Within DFT-r2SCAN, a neutral Sc-on-In antisite (site 2 of 2) in RbScIn2Cl6 (space group R3) (40-atom cell, from the pure elements) (remark: doubtful: it includes the strain energy of another functional's geometry) is found to have an E$_f$ of -1.58 eV.
The (11-20) surface of Mg2NiSi (space group P63/mmc) (6.1 Å film) was studied in DFT-HSE06, where its work function Φ equals 4.02 eV.
a (110)-oriented orthorhombic As1 Au1 K1 Rb1 surface (space group Ama2) (d$_{slab}$ = 4.9 Å) was studied in DFT-PBEsol, where its E$_{surf}$ equals 0.42 J/m2.
Within rVV10, a freestanding sheet of monoclinic H2 Li1 N1 (space group C2/c) (1 ML) is found to have a m$_h$* (harmonic average over directions) of 1.092 m_e.
Mo substituting for Si in Cu2HgSiS4 (space group Pmn21) (1 in 4) was studied in DFT-r2SCAN, where its unit cell dimension a equals 7.656 Å, its length of lattice vector b equals 6.479 Å, its lattice parameter c equals 6.292 Å, its average of the 4 shortest interatomic distances from the doping site equals 2.298 Å and its volume change per atom equals 1.535 %.
Within r2SCAN+D3(BJ), Sn substituting for Mg in Mg2Sc2Ir4B (space group I4/mmm) (1 in 8) is found to have a substitution energy E$_{sub}$ of 0.73 eV.
The (10-10) surface of Hf2Si (space group P-62m) (12.5 Å film) was studied in DFT-PBEsol, where its E$_{surf}$ equals 2.35 J/m2.
a (100)-oriented triclinic Fe5 Mn2 surface (space group P$\bar{1}$) (d$_{slab}$ = 8.7 Å) was studied in GAM (remark: doubtful: it includes the strain energy of another functional's geometry), where its E$_{surf}$ equals 2.26 J/m2.
Within LDA (VWN), a (001) film of Sr3Rh4Zn2 (about 8 Å thick (on the ordered crystal's own axes), with Ir for the outermost Rh) is found to have a maximum site-projected spin moment of 0.000 Bohr magnetons.
Within DFT-r2SCAN, neutral titanium on the cobalt site (Ti$_{Co}$) in tetragonal Al1 Co1 Ti2 (space group I4/mmm) (32-site supercell) (remark: doubtful) is found to have a maximum site-projected spin moment of 1.231 Bohr magnetons.
Within DFT-PBEsol, the (11-20) surface of HfPo (space group P63/mmc) (9.3 Å film) is found to have a work function Φ of 3.68 eV.
Within HISS, orthorhombic Al1 Fe2 Pt3 (space group Cmmm) is found to have a total magnetic moment per atom of 1.18 μB per atom.